Simulation summary

[r2SCAN+rVV10] Sc2TlP [R-3m]: net spin moment = 0.00 μ_B/atom
[DFT (r2SCAN)] Ta3CoAl2C [Fd-3m]: net spin moment = 0.00 μ_B/atom
[DFT (r2SCAN)] Na2Ga2GeS6 [Fdd2]: net spin moment = 0.00 μ_B/atom
[DFT (r2SCAN)] LaTiTaO6 [Pna21]: net spin moment = 0.00 μ_B/atom